Calculated properties

Within MACE-MPA-0 (machine-learned potential), tetragonal Co2HfGa (P4/mmm) (remark: doubtful: the cell and its end members may not have kept one structure) is found to have an energy of mixing from CoGa and CoHf in the Pm-3m structure of -72.08 meV/atom.